First-principles data

compound; method; remark; minimum thermal conductivity κ_min at 300 K from the Cahill model [W m⁻¹ K⁻¹]; Cahill-Pohl minimum thermal conductivity at high temperature [W m⁻¹ K⁻¹]; compressional wave velocity [km/s]; transverse speed of sound [km/s]
amorphous Si0.795B0.205:H (22 at.% H, ρ = 1.981 g/cm³); r²SCAN+rVV10; a learned potential made the glass; 1.1; 1.3; 6.89; 4.11
amorphous silicon aluminum oxide (Al/(Si+Al) = 0.38); r²SCAN+rVV10; a learned potential made the glass; 1.1; 1.3; 6.18; 3.57
amorphous In75Si25 oxide; r²SCAN+rVV10; a learned potential made the glass; 0.93; 1.0; 5.16; 2.59
amorphous silicon yttrium zirconium oxide (Y/(Si+Y+Zr) = 0.27, Zr/(Si+Y+Zr) = 0.16); r²SCAN+rVV10; a learned potential made the glass; 1.0; 1.1; 5.47; 3.06
amorphous ZrO (atomic ratio Zr:O = 33.3:66.7); r²SCAN+rVV10; a learned potential made the glass; 1.1; 1.3; 5.99; 3.07
amorphous Ge-Te-Ag-Se (31 at.% Te, 17 at.% Ag and 5 at.% Se, balance Ge); r²SCAN+rVV10; "a learned potential made the glass; its conductivities tend to be high"; 0.39; 0.40; 3.08; 1.62
amorphous (In0.73Ga0.27)2O3; r²SCAN+rVV10; a learned potential made the glass; 0.88; 0.97; 4.81; 2.45
amorphous hafnium silicon zirconium oxide (Hf0.67Si0.27Zr0.06O2); r²SCAN+rVV10; a learned potential made the glass; 0.86; 0.94; 4.46; 2.41
amorphous GeSiSe (atomic ratio Ge:Si:Se = 30:30:40); r²SCAN+rVV10; "a learned potential made the glass; its conductivities tend to be high"; 0.46; 0.48; 3.49; 2.00
amorphous C:H (41 at.% H, ρ = 1.718 g/cm³); r²SCAN+rVV10; a learned potential made the glass; 1.8; 2.7; 8.68; 4.77
amorphous titanium aluminum niobium oxide (Al/(Ti+Al+Nb) = 0.31, Nb/(Ti+Al+Nb) = 0.18); r²SCAN+rVV10; a learned potential made the glass; 1.2; 1.5; 6.64; 3.53
amorphous Sb-Te-Se (35 at.% Te and 17 at.% Se, balance Sb); r²SCAN+rVV10; "a learned potential made the glass; its conductivities tend to be high"; 0.24; 0.25; 2.22; 1.21